Simulation summary

tetragonal CaAuAl [P4/nmm, tetragonal] was studied in r²SCAN, where its volume equals 22 Å³ per atom. Within PET-MAD-S 1.6 (machine-learned potential), trigonal MgCdZn2Te4 [P3m1, trigonal] is found to have a volume of 31 Å³ per atom. MgSc2Pd3 [P4/mmm] was studied in vdW-DF2, where its volume equals 19 Å³ per atom. Within GGA-PBEsol, monoclinic RbO2F2 [C2/m, monoclinic] is found to have a volume of 20 Å³ per atom. Within HSE, monoclinic Zn2CdHgTe2Se2 [C2, monoclinic] is found to have a volume of 29 Å³ per atom. trigonal BaSr2Pb2Nb4O15 [P3m1, trigonal] was studied in r²SCAN, where its volume equals 14 Å³ per atom. Within r²SCAN, Ba2SrV2O8 [R-3m] is found to have a volume of 15 Å³ per atom. monoclinic Sb2STe2 [P2/m, monoclinic] was studied in r²SCAN+D3(BJ), where its volume equals 30 Å³ per atom.